Simulation summary

According to LDA (VWN), Li3LuSc2Te6 (P-31m) (remark: doubtful: it includes the strain energy of another functional's geometry) has an energy of mixing from LiLuTe2 and LiScTe2 in the P-3m1 structure of 2.592 meV/atom.